Simulation summary

transition-state theory on rev-vdW-DF2//r²SCAN+rVV10 (no better than guessing on published processes) run on bare Cu(111) versus methylated amorphous SiO2 (a model of SiOCH), with 2.8 Si-CH3 and 1.4 OH per nm², initial uptake of bis(cyclopentadienyl)ruthenium after the inhibitor bis(dimethylamino)dimethylsilane (100 Pa; a layer with a one-molecule gap in each cell wherever it stays, which leaves SiOCH with none), precursor at 10 Pa (remark: this method missed its lab check on sticking probabilities; first steps on ideal surfaces, not a film's selectivity; one patch of a glass that a learned potential made; the slab may have a lower form; this approach missed its lab check on selectivity; uptake on Cu(111) may be too high; uptake on SiOCH may be too low) finished: log10 of the uptake rate on Cu(111) over that on SiOCH (150 °C) = 14.1, log10 of the uptake rate on Cu(111) over that on SiOCH (250 °C) = 10.6, log10 of the uptake rate on Cu(111) over that on SiOCH (350 °C) = 8.5